Computed values

- decomposition of surface-bound N₂ to 2 surface-bound nitrogen atoms on Ir(211) already carrying 11.0 F per nm², 1.09 nm² cell: RPBE//rev-vdW-DF2 (remark: the layer rearranges into a higher form than its reference, and a lower one may exist; the barrier may be too high, as the path starts above the reactants' lowest state) transition-state energy relative to the separately adsorbed products 0.62 eV
- reaction of adsorbed H₂ with adsorbed F to give adsorbed HF and adsorbed H on Mo(110) pre-covered with 10.7 F atoms per nm², 1.12 nm² cell: rev-vdW-DF2 (remark: this method missed its lab check on clean surfaces' barriers; an adsorbed state may be short-lived; the layer has a lower arrangement that the search missed) transition-state energy relative to the separately adsorbed products 0.72 eV
- reaction Cu(acac)2* → Cu(acac)* + acac* on Al-terminated θ-CuAl2(001) precovered with 10.9 O per nm², 1.83 nm² cell, acac: acetylacetonate: r2SCAN+rVV10//rev-vdW-DF2 (remark: the same calculation in rev-vdW-DF2 missed its lab check on clean surfaces' barriers; the surface itself rearranges; a bond is so stretched that an adsorbate may be little more than its pieces; the layer rearranges into a higher form than its reference, and a lower one may exist; an adsorbed state may be short-lived; the layer has a lower arrangement that the search missed; counts from the reactant's rearranged layer; the top may be too high, as its layer is in a higher form than the reactant's; only an estimate, as no saddle converged; further bonds break past the saddle) transition-state energy relative to the separately adsorbed products 1.85 eV
- O₂* dissociation to 2 O* on Rh(111) pre-covered with 9.9 O atoms/nm², 1.01 nm² cell: RPBE//rev-vdW-DF2 (remark: the layer rearranges into a higher form than its reference, and a lower one may exist; the search may have missed a lower arrangement of the layer) transition-state energy relative to the separately adsorbed products 1.61 eV, TS energy shift, covered minus clean surface, gas-referenced 1.90 eV
- the reaction N2H4* + Cl* → NH2NH* + HCl* on Ru(0001) precovered with 6.9 Cl per nm², 1.02 nm² cell: optB88-vdW//rev-vdW-DF2 (remark: the same calculation in rev-vdW-DF2 missed its lab check on clean surfaces' barriers; an adsorbed state may be short-lived; the barrier may be too high, as the path starts above the reactants' lowest state) transition-state energy relative to the separately adsorbed products 0.43 eV
- reaction SiCH3* + H* → CH4* + Si* on Si-terminated tetragonal MoSi2(112) precovered with 14.5 O per nm², 1.24 nm² cell: rev-vdW-DF2 (remark: this method missed its lab check on clean surfaces' barriers; the surface itself rearranges; the layer rearranges into a higher form than its reference, and a lower one may exist; the layer has a lower arrangement that the search missed; may include a further rebuilding of the surface; the products may have a lower form, or attract) transition-state energy relative to the separately adsorbed products 0.75 eV
- reaction Ti(cyclo[CCHCHCHCH])* → Ti* + cyclo[CCHCHCHCH]* on Si-terminated C54-TiSi2(111) precovered with 2.2 Ti(Cp) per nm², 1.82 nm² cell: optB88-vdW//rev-vdW-DF2 (remark: the same calculation in rev-vdW-DF2 missed its lab check on clean surfaces' barriers; the program warned about an electronic state; only an estimate, as no saddle converged) transition-state energy relative to the separately adsorbed products 0.34 eV
- reaction Co(CO)* → Co* + CO* on Co/Si-terminated CoSi(100) precovered with 13.7 Si per nm², 1.17 nm² cell: RPBE//rev-vdW-DF2 (remark: an adsorbed state may be short-lived; the barrier may be too high, as the path starts above the reactants' lowest state; the saddle has no imaginary mode on a rigid slab) transition-state energy relative to the separately adsorbed products 0.37 eV
- reaction CO* → C* + O* on Al/Ni-terminated NiAl(110) precovered with 8.5 CO per nm², 0.94 nm² cell: rev-vdW-DF2 (remark: this method missed its lab check on clean surfaces' barriers; the surface itself rearranges; the barrier may be too high, as the path starts above the reactants' lowest state; the saddle has no imaginary mode on a rigid slab; the saddle is mainly another motion than the bond's breaking) transition-state energy relative to the separately adsorbed products 1.87 eV
- reaction NH* + O* → OH* + N* on Si-terminated CoSi2(111) precovered with 16.1 Si per nm², 1.12 nm² cell: r2SCAN+rVV10//rev-vdW-DF2 (remark: the same calculation in rev-vdW-DF2 missed its lab check on clean surfaces' barriers; the surface itself rearranges) transition-state energy relative to the separately adsorbed products 0.80 eV
- reaction CH3* → CH2* + H* on Al-terminated RuAl(100) precovered with 7.4 CH3 per nm², 1.07 nm² cell: r2SCAN+rVV10//rev-vdW-DF2 (remark: the same calculation in rev-vdW-DF2 missed its lab check on clean surfaces' barriers) transition-state energy relative to the separately adsorbed products 1.32 eV, TS energy shift, covered minus clean surface, gas-referenced 0.35 eV